Simulation summary

At the r2SCAN level, an O atom (bonded to 1 In and 2 Ga; 3.58 Å from the defect) at an O vacancy (charge +2; the missing O was bonded to 1 In, 1 Ga and 2 Zn; nearest metals Ga at 2.0 Å, Zn at 2.1 Å, Zn at 2.2 Å, In at 2.4 Å and Ga at 3.5 Å) in am-InGaZnO₄ (remark: not checked against measurements; a learned potential made the glass; without the cell's charged background, about 0.2 eV higher per unit of positive charge; with the core hole its sign may differ) shows an initial-state O 1s binding-energy shift (relative to its element's mean in the defect-free film) of 0.29 eV and an initial-state O 1s binding-energy shift (relative to the same atom without the defect) of 0.04 eV.